compound & symmetry & functional & mean net atomic charge of Ba from Bader analysis [e] & mean net atomic charge of Au from Bader analysis [e] & mean net atomic charge of Sn from Bader analysis [e] & mean net atomic charge of S from Bader analysis [e] \\
\hline
SnAu2BaS4 & C222_1, orthorhombic & r²SCAN+rVV10 & 1.55 & 0.08 & 1.55 & -0.82 \\